First-principles data

At the vdW-DF-C09 level, rhombohedral As4Ga5Sb (R3m) (-2% biaxial strain parallel to (10-10)) shows a cell volume per atom of 23.9 A^3/atom.
At the PBE+U level, TlMnHf2F11 (C2/m) shows a total magnetic moment per atom of 0.33 μB per atom.
At the LDA (VWN) level, monoclinic LaNa2O4Y (C2/m) (-3% uniaxial deformation along [100], cell otherwise fixed) shows a hole effective mass (harmonic mean over directions) of 1.430 m_0.
At the MACE-MPA-0 (machine-learned potential) level, orthorhombic O4SiSn (C2221) shows a wavenumber of the lowest-lying optical phonon at the Brillouin zone centre (negative if imaginary) of 52.50 cm^-1.
At the GGA-PBEsol level, trigonal Ga2LaO6Y (P3m1) shows a D_calc of 6.308 g/cm3, a mean nearest-neighbour distance of 2.163 Å, a lattice constant a of 3.544 Å, a lattice constant c of 11.21 Å and an avg. NN distance at the Ga site (4 neighbors) of 2.066 Å.
At the LDA level, trigonal B5In3N8 (P3m1) shows a D(E) averaged from about 0.4 eV below to about 0.4 eV above EF of 0.260 states/eV per atom.
According to PET-OMat-S (machine-learned potential), orthorhombic Cd2Mg2NiZn (F222) (+1% strain applied along the [100] axis) has a cell volume per atom of 18.4 A^3/atom.
According to GGA-PBEsol, orthorhombic AgAuO (Cmme) (+0.8% strain applied along the [100] axis) has a lattice constant a of 6.408 Å, a b-axis length of 7.592 Å, a lattice constant c of 4.224 Å, a D_calc of 10.37 g/cm3, a mean nearest-neighbour distance of 2.034 Å and a shortest Au–X distance (X in the first shell) of 1.996 Å.
According to rev-vdW-DF2, trigonal HfSe8Ti2Zr (P3m1) has a D(E) averaged from about 0.4 eV below to about 0.4 eV above EF of 0.308 states/eV per atom.
According to PET-OMat-S (machine-learned potential), monoclinic MoNb2W (P2/m) (-2.4% biaxial strain parallel to (100)) has a strain-induced change in total energy of 13.58 meV/atom and a mean in-plane stress σ∥ (positive = tensile) of -5.649 GPa.
At the PET-MAD-S 1.6 (machine-learned potential) level, tetragonal Cd4STe3 (P-4m2) shows a formation energy from the elements of -0.62 eV per atom.
According to LDA, rhombohedral Al2Bi2Te3 (R-3m) has a cell volume per atom of 28.2 A^3/atom.